DFT results

At the one-shot HSE06 on r²SCAN+rVV10 orbitals and geometries level, an unsupported (100) nanosheet comprising 8 cationic layers of t-ZrO2 (P42/nmc) (indexed on a 3.6 × 3.6 × 5.2 Å cell, with 3 × (O replaced by 2 F) on each face per 37 Å² cell) (remark: not checked against measurements; it may have no barrier to the lower form; only metastable; the k-mesh can miss a band edge) shows an electron affinity (from the bulk band edge, face with the higher vacuum level) of 4.89 eV and an electron affinity (from the bulk band edge, face with the lower vacuum level) of 4.77 eV.

According to one-shot HSE06 on r²SCAN+rVV10 orbitals and geometries, an unsupported (010) nanosheet comprising 6 cationic layers of orthorhombic Pca21-Hf0.5Zr0.5O2 (polar axis c, Hf and Zr in alternate planes, with 3 H2O taken up on each face per 27 Å² cell) (remark: not checked against measurements; some molecules are loosely bound and turn easily; sensitive to the arrangement of H; the k-mesh can miss a band edge) has an electron affinity (from the bulk band edge, mean of both faces) of 1.29 eV.